Calculated properties

| compound | case | theory | electron affinity χ [eV] |
|---|---|---|---|
| titanium(IV) oxide (TiO₂) | (001) slab, ca. 9 Å thick, outermost oxygen exchanged for sulfur | DFT (LDA) | 5.76 |